First-principles data

Within HSE06 on r2SCAN geometries, MgZnO2 (Pmc21) with 12.5% of the Zn sites occupied by Mo (2.6×10²¹ cm⁻³) (ordered alloy, charge-neutral dopants repeated periodically, cell at the pristine-host r2SCAN lattice, dopant site symmetry m (Cs), spin-orbit omitted) (remark: not checked against measurements; the host is distorted throughout the cell; another form is close in energy, and other methods may prefer it; the valence band edge is ill-defined) is found to have a mean energy of the second-lowest majority-spin Mo d level in the conduction band relative to the VBM of 6.41 eV, a lower edge of the second-lowest majority-spin Mo d resonance in the conduction band relative to the valence band maximum of 5.42 eV, an upper band edge of the 2nd-lowest Mo d level (majority spin) in the CB above the VB edge of 7.25 eV, an occupancy of the second-lowest spin-majority Mo d band inside the conduction band of 0.0 % and a localisation on Mo of the next-to-lowest majority-spin Mo d level in the conduction band of 38 %.